Calculated properties

| Crystal | Method | Remark | log10 k_HPL at 100 °C (k in cm³/molecule/s) | log10 k_HPL at 200 °C (k in cm³/molecule/s) | log10 k_HPL at 300 °C (k in cm³/molecule/s) | log10 k_HPL at 400 °C (k in cm³/molecule/s) |
|---|---|---|---|---|---|---|
| the gas-phase protolysis Sn(CH3)2(OH)2 + H2O → Sn(CH3)(OH)3 + CH4 | transition-state theory with Eckart tunneling on PW6B95-D3(BJ)//ωB97X-D3(BJ) | the same calculation in ωB97M-V missed its lab check on rates | -31.6 | -28.0 | -25.6 | -23.8 |
| the gas-phase ligand exchange Hf(N(CH3)2)4 + SiH(CH3)3 → HfH(N(CH3)2)3 + Si(CH3)3(N(CH3)2) | transition-state theory with Eckart tunneling on PBE0-D3(BJ)//ωB97X-D3(BJ) | not checked against measurements | -24.1 | -22.6 | -21.5 | -20.7 |
| gas-phase reaction Nb((CH₃)₃CN)(N(CH₃)₂)3 + Si₂H₆ → Nb(SiH₃NC(CH₃)₃)(N(CH₃)₂)3(SiH₃) | transition-state theory with Eckart tunneling on PBE0-D3(BJ)//ωB97X-D3(BJ) | not checked against measurements; may be far slower at low pressure | -26.8 | -24.5 | -23.0 | -21.9 |
| the gas-phase protolysis SiF3CH3 + HF → SiF4 + CH4 | transition-state theory with Eckart tunneling on ωB97M-V//ωB97X-D3(BJ) | this method missed its lab check on rates | -33.7 | -29.5 | -26.7 | -24.7 |
| the gas-phase ligand exchange Ir(EtCp)(CO)2 + AlH3 → IrH(CO)2 + AlH2(EtCp) | transition-state theory with Eckart tunneling on PBE0-D3(BJ)//ωB97X-D3(BJ) | not checked against measurements; in ωB97M-V at 300 °C it's limited by the products' separation, so only an upper bound; one step's saddle wasn't found in DFT | -22.4 | -19.1 | -17.0 | -16.1 |
| the gas-phase protolysis Sn(CH3)2(NH2)2 + NH3 → Sn(CH3)(NH2)3 + CH4 | transition-state theory with Eckart tunneling on CCSD(T)//ωB97X-D3(BJ) | the same calculation in ωB97M-V missed its lab check on rates; its basis overbinds saddles with such heavy atoms, so the barrier is probably too low | -35.6 | -31.1 | -28.0 | -25.7 |
| gas-phase ligand exchange between MoH(O)₂Cl and SiH₄ to form MoH₂(O)₂ and SiH₃Cl | transition-state theory with Eckart tunneling on PBE0-D3(BJ)//ωB97X-D3(BJ) | not checked against measurements | -24.0 | -21.7 | -20.2 | -19.1 |
| the gas-phase insertion SiH3N(CH3)2 + SiHCl → CH3N(CH3)SiH2SiH2Cl | transition-state theory with Eckart tunneling on CCSD(T)//ωB97X-D3(BJ) | the same calculation in ωB97M-V missed its lab check on rates; overstated, as the saddle lies below the reactants; may be far slower at low pressure | -12.2 | -12.8 | -13.1 | -13.4 |
| Ga(CH₃)₃ + CH₃CH₂OH → Ga(CH₃CH₂O)(CH₃)₂ + CH₄ (gas-phase protonolysis) | transition-state theory with Eckart tunneling on PBE0-D3(BJ)//ωB97X-D3(BJ) | the same calculation in ωB97M-V missed its lab check on rates | -18.0 | -17.3 | -16.8 | -16.5 |
| the gas-phase protolysis Si(NH2)3(OCH3) + NH3 → Si(NH2)4 + CH3OH | transition-state theory with Eckart tunneling on r²SCAN-D4//ωB97X-D3(BJ) | the same calculation in ωB97M-V missed its lab check on rates | -29.1 | -26.0 | -24.0 | -22.5 |
| gas-phase insertion reaction of SiHCl with HfF₄ giving Hf(SiHClF)F₃ | transition-state theory with Eckart tunneling on ωB97M-V//ωB97X-D3(BJ) | this method missed its lab check on rates; in ωB97M-V at 300 °C it's limited by collisions, so only an upper bound; overstated, as the saddle lies below the reactants; may be far slower at low pressure | -9.5 | -9.5 | -9.4 | -9.5 |
| formation of Hf(CH₃O)₃(HCHO) and NH₃ from Hf(CH₃O)₄ and NH₂ via gas-phase abstraction | transition-state theory with Eckart tunneling on PBE0-D3(BJ)//ωB97X-D3(BJ) | not checked against measurements; overstated, as the saddle lies below the reactants | -10.4 | -11.0 | -11.3 | -11.5 |
| GeH₂F₂ + HF → GeHF₃ + H₂ (gas-phase protonolysis) | transition-state theory with Eckart tunneling on PBE0-D3(BJ)//ωB97X-D3(BJ) | the same calculation in ωB97M-V missed its lab check on rates | -30.6 | -26.8 | -24.3 | -22.5 |
| MoI₄ + CH₃OH → Mo(CH₃O)I₃ + HI (gas-phase protonolysis) | transition-state theory with Eckart tunneling on PW6B95-D3(BJ)//ωB97X-D3(BJ) | the same calculation in ωB97M-V missed its lab check on rates | -18.8 | -17.8 | -17.0 | -16.5 |
| formation of GeH₃ and CHF₃ from GeH₄ and CF₃ via gas-phase abstraction | transition-state theory with Eckart tunneling on r²SCAN-D4//ωB97X-D3(BJ) | - | -12.5 | -12.4 | -12.3 | -12.2 |
| gas-phase ligand exchange between SiH₂Br₂ and BH₃ to form SiH₃Br and BH₂Br | transition-state theory with Eckart tunneling on PBE0-D3(BJ)//ωB97X-D3(BJ) | not checked against measurements | -16.7 | -16.0 | -15.5 | -15.2 |